Computed values

Formula	Space group	Case	Theory	Remark	Change in net magnetic moment per vacancy [μB]
Ba₂Ag₂HfSe₅	C2/m	neutral V_Hf defect	r²SCAN+rVV10	-	0.00
GdAg₂Au	Pmmn	neutral V_Ag defect	DFT-r2SCAN	-	0.03
Ba₃SiO₅	I4/mcm	neutral V_Ba defect	r²SCAN+rVV10	unsure	0.00
Sc₃In₂Se₆	C2/m	neutral V_In defect	r²SCAN+rVV10	-	0.00